DFT results

r²SCAN gives orthorhombic ScRhCu2 (Pma2) a net magnetic moment μ of 0.00 Bohr magnetons per atom.
r2SCAN+rVV10 predicts that triclinic BiSbSe4 (P-1) has a ΔE vs. competing phases of 10 meV atom⁻¹.
diffusion Monte Carlo on cohesion (with LDA's fixed nodes, against r2SCAN+rVV10) predicts that hexacelsian (barium aluminosilicate) (P-3) has a DMC correction to E_coh of -0.02 eV/atom.
r2SCAN+U predicts that Sr2LaCoO5 (P21/m) has a largest atomic magnetic moment of 2.88 μ_B and a saturation magnetisation μ_0M_s of 0.00 T.
r2SCAN+rVV10 gives monoclinic Cu3HgS8 (C2/m) a shear modulus of 29 GPa and a Young's modulus E of 77 GPa.
r2SCAN+rVV10 predicts that trigonal CuInZrTe4 (P3m1) has a volume of 30.7 Å3/atom.
r²SCAN predicts that InGe3N3 (P21/m) has a net magnetic moment μ of 0.00 Bohr magnetons per atom.
PBEsol+DMFT at 600 K with a fixed double counting, paramagnetic predicts that Ti2Fe3Sb (P-3m1) (double counting: fixed, bands: pbesol, kelvin: 600) has a DMFT bandgap E_g in the PM phase of 0.0 eV, a DMFT mass enhancement of 1.99, a γ per formula unit (DMFT) of 26.0 mJ/(mol K²), a largest long-lived local moment of the paramagnet along a single axis from dynamical mean-field theory of 0.60 μ_B and a largest instantaneous local magnetic moment along one axis from DMFT of 1.80 μ_B.
r²SCAN predicts that FeSnN2 (Pna21) has a largest atomic magnetic moment of 3.14 μ_B, a saturation magnetisation μ_0M_s of 0.00 T, a magnitude of the spin polarisation P at the Fermi energy of 0.00 % and an energy gain of the FM state over the most stable alternative spin configuration of -127 meV per magnetic atom.
r²SCAN predicts that tetragonal ZnGeSb2 (P-4m2) has a bulk modulus B of 53 GPa.
r2SCAN+rVV10 predicts that monoclinic La2MgPtSe5 (P2_1/c) has a volume of 25.3 Å3/atom.
r²SCAN gives rhombohedral Ca3TiO5 (R-3m) a volumetric mass density of 3.36 g/cc, a ΔE vs. competing phases of 46 meV atom⁻¹ and an atomization energy per atom of 6.10 eV/atom.
r²SCAN predicts that rhombohedral HfW4C5 (R3m) has a formation energy per atom of -0.26 eV/atom.
r2SCAN+rVV10 gives monoclinic CdTh5Se4 (C2/m) a formation energy per atom of -1.35 eV/atom.
r2SCAN+rVV10 predicts that triclinic Ru2SO6 (P-1) has a calculated electronic band gap of 0.00 eV.
r²SCAN predicts that tetragonal Nb2Si (I4/mcm) (no spin) has a volume of 16.3 Å3/atom.
r2SCAN+rVV10 gives tetragonal YCu3Sb3 (P4/nmm) a volume of 20.4 Å3/atom.
r2SCAN+rVV10 gives monoclinic TiTa3N6 (P2_1/c) a volume of 10.7 Å3/atom.
r²SCAN gives La2Dy2Mg2InAl (P-4m2) a ΔE vs. competing phases of 21 meV atom⁻¹ and a N(E_F) of 0.67 per eV per atom.
r²SCAN predicts that orthorhombic V6Fe12Ga5Ge (Pmmm) has a volumetric mass density of 7.99 g/cc, a ΔE vs. competing phases of 35 meV atom⁻¹, an atomization energy per atom of 4.42 eV/atom and a N(E_F) of 0.37 per eV per atom.
r²SCAN gives rhombohedral ZnBe3Mo4N8 (R3m) a net magnetic moment μ of 0.00 Bohr magnetons per atom.
PBEsol predicts that rhombohedral Co2Te3 (R-3) has a shear modulus of 46 GPa and a Young's modulus E of 118 GPa.
r2SCAN+rVV10 gives triclinic BiGeNbSe6 (P1) (remark: without spin-orbit coupling) a calculated electronic band gap of 0.06 eV.
r2SCAN+DMFT at 600 K with a fixed double counting gives LiMn2In (Fm-3m) (double counting: fixed, bands: r2scan, kelvin: 600) a relative DMFT spectral weight of the magnetic ions at the poorer gap edge (taken as 0 for no gap or a gap set by a wide band) of 0.00 % and an average long-lived magnetic moment of the Mn atoms from DMFT of 3.68 μ_B.
HSE06 gives orthorhombic NiAlBO4 (Pnma) a HSE06 Young's modulus of 307 GPa, a shear modulus of 123.4 GPa and a Heyd–Scuseria–Ernzerhof (HSE06) bulk modulus B of 201 GPa.
QSGW with the vertex gives LiLa3HfTiO9 (P1) a quasiparticle band gap from QSGW including vertex corrections of 6.53 eV and a smallest direct gap in vertex-corrected quasiparticle self-consistent GW of 6.57 eV.
r2SCAN+rVV10 predicts that monoclinic CuAl2SiTe6 (P2/m) has a net magnetic moment μ of 0.00 Bohr magnetons per atom.
r2SCAN+U predicts that LiFe(SO4)F (C2/c) has a volumetric mass density of 3.35 g/cc and a ΔE vs. competing phases of 13 meV atom⁻¹. Experiment gives LiFe(SO4)F (triclinic, P-1) a density of 3.23 g/cm³.
r²SCAN gives Ti3Nb2Sb (C222) a volume of 17.9 Å3/atom.
r²SCAN predicts that tetragonal NbV5In2 (P-4m2) has a volume of 16.6 Å3/atom.
r2SCAN+rVV10 predicts that trigonal Ba2SrPb2Sn4 (P-3m1) has a volume of 35.0 Å3/atom.
r2SCAN+DMFT at 600 K with a fixed double counting, paramagnetic gives Zr2Mn3Si (P63/mmc) (double counting: fixed, bands: r2scan, kelvin: 600) a DMFT bandgap E_g in the PM phase of 0.0 eV, a largest long-lived local moment of the paramagnet along a single axis from dynamical mean-field theory of 1.27 μ_B and a largest instantaneous local magnetic moment along one axis from DMFT of 2.40 μ_B.